Calculated properties

Crystal, Space group, Case, Method, Remark, Result
TaN, P-6m2, "solute Mn atoms, rich limits set by the pure elements or spontaneous vacancies, ignoring other compounds", PBEsol on r2SCAN geometries, not checked against measurements, "equilibrium E_a for interstitial diffusion from the ground-state site, Ta-rich 8.96 eV; equilibrium E_a for interstitial diffusion from the ground-state site, N-rich 11.63 eV"
monoclinic HfO2, P21/c, "Ca on Hf's site next to Ti on Hf's site, charge -1, spin 1/2, about C1 symmetry, nucleus: Ca with 7 O at 2.19 to 2.53 Å, part of the defect, 4.51 Å from the atom with the most spin", PBEsol on HSE06 geometries, this charge is never the stable one, eQV_zz/h for ⁴³Ca -4.84 MHz; Voronoi spin population of the atom 0.007 electrons
Ca2Pt2Cd, Immm, "(101) top surface, current in that plane and perpendicular to [11-1], single crystal with fully diffuse surfaces", r2SCAN + a Boltzmann size-effect model, not checked against measurements; its bulk resistivity comes from a calculation that missed its lab check, resistivity of a 5 nm wide square wire at 295 K 44.6 micro-ohm cm; resistivity of a 10 nm wide square wire at 295 K 27.6 micro-ohm cm; resistivity of a 20 nm wide square wire at 295 K 19.0 micro-ohm cm
"Ti5Si3 thermal ALD with alternating TiI4 and SiH4 pulses, TiI4 first, on Ti5Si3(0001) with mixed Si–Ti termination", -, "doses: 10 Pa for 2 s then 100 Pa for 10 s, with 5 s purges", a mean-field microkinetic model on r2SCAN+rVV10//rev-vdW-DF2 (worse than guessing on published processes), this model missed its lab check, "highest temperature of the ALD window, scanned from 50 to 400 °C 275 °C"
rock salt AlN with In on 8.33% of the cation sites and Gd on 8.33% of the cation sites, -, "stress-free, one quasi-random Al40In4Gd4N48 cell", r2SCAN+rVV10, -, V per cation 18.63 Å³
theta-Al2O3, C2/m, "vacancy–vacancy complex (Vac_{O}–Vac_{O}), charge -1, spin 1/2, on the O site with 3 Al at a mean 1.83 Å and the O site with 3 Al at a mean 1.79 Å, about C1 symmetry", r2SCAN on HSE06 geometries, -, total spin population on the Al atoms 0.71 electrons; total spin population on the O atoms 0.28 electrons
a-InGaZnO4 terminated by OH at an areal density of 6.9 nm⁻², -, "band of the bend of OH bonded to two Zn (the higher in wavenumber of 2 such; one mode per cell) at the reacting site after the step O-H* + O-WF5* → (O)2WF4* + HF (earlier: WF6 binds at O-H and loses F as HF), 1.2 nm² cell", rev-vdW-DF2, "not checked against measurements; one small patch, and a learned potential made the glass; the product may have lower forms", I_IR per cell (E ⊥ surface) 1.9 km/mol
decomposition Al(C2H5)2* → Al(C2H5)* + C2H5* on θ-CuAl2(101) with Al/Cu termination, -, -, harmonic transition-state theory on RPBE//rev-vdW-DF2, -, base-10 logarithm of the forward reaction rate constant in s⁻¹ at 200 °C 6.2; base-10 logarithm of the forward reaction rate constant in s⁻¹ at 300 °C 7.2; base-10 logarithm of the forward reaction rate constant in s⁻¹ at 400 °C 7.9; log10 of the backward rate constant in site⁻¹ s⁻¹ at 300 °C and unit coverages 5.5
amorphous In-Zn-O with In:Zn = 1:2, -, "Zn atom (bonded to 4 O; to 5 O without the defect; 3.81 Å from the defect) at an O vacancy holding one H (charge +1; as H on metal; the missing O was bonded to 3 In and 2 Zn; nearest metals Zn at 1.9 Å, In at 2.1 Å, In at 2.5 Å, In at 2.7 Å and Zn at 2.7 Å)", LAK on r2SCAN geometries, such values missed their lab check; a learned potential made the glass, ⁶⁷Zn quadrupole coupling constant (C_Q) 22.8 MHz
amorphous In-Zn-O with In:Zn = 1:1, -, "O atom (bonded to 3 In and 1 Zn at 1.93 to 2.18 Å), defect-free, quenched sample 7", LAK on r2SCAN geometries, "such values missed their lab check; a learned potential made the glass; the sign means little, as η is near 1", ¹⁷O NMR quadrupolar coupling parameter C_Q -1.69 MHz
Ga2O3 with an amorphous structure, -, "O atom (bonded to 3 Ga; 3.67 Å from the defect) at an O vacancy holding one H (charge -1; as H on metal; the missing O was bonded to 3 Ga; nearest metals Ga at 1.5 Å, Ga at 1.8 Å, Ga at 2.2 Å, Ga at 3.3 Å and Ga at 3.4 Å)", DFT-r2SCAN, "not checked against measurements; a learned potential made the glass; metals trap two of the electrons; without the cell's charged background, about 0.2 eV higher per unit of positive charge; with the core hole its sign may differ", initial-state O 1s core-level shift (CLS) from the mean O binding energy in the defect-free film -0.61 eV; defect-induced initial-state shift in the O 1s binding energy of the same atom 0.12 eV
"Cd-doped InAlP2 (P-4m2, 6.25% of In sites substituted, 6.8×10²⁰ cm⁻³)", -, "ordered alloy, periodic array of neutral dopants, at the undoped r2SCAN lattice, no spin-orbit coupling", LAK on r2SCAN geometries, the same calculation in HSE06 missed its lab check, "m_opt (pristine host, rigid-band model, equal hole density) 0.700 m0; unscreened plasma energy E_p for an equal density of holes in the frozen band structure of the undoped crystal 1.16 eV"